We ran r²SCAN with HSE06 band edges + a hydrogenic model with r²SCAN's band mass on interstitial H in tetragonal BaTiO3 (P4mm) (in the growth that favours it most, with chemical potentials relative to the elements of -0.71 eV for H) (remark: the perfect host is probably unstable at 0 K; a lower state may be missing; not checked against measurements) and found that its formation energy with Fermi level at valence band top (charge 0) is 1.90 eV.

We ran r²SCAN+rVV10 with HSE06 band edges + a polaron self-interaction correction on substitutional Na on the Al site ($\mathrm{Na_{Al}}$) in cubic In$_{3}$AlAs$_{4}$ (P-43m, no. 215) (alloy with ordered site occupancies, growth conditions best suited to forming the defect, μ_Na − μ_Na(elemental) = -0.9 eV, μ_Al − μ_Al(elemental) = -1.09 eV) (remark: not converged with the cell's size; not checked against measurements) and found that its formation energy with Fermi level at valence band top (charge -1) is 2.64 eV and its formation energy with Fermi level in mid gap is 2.12 eV.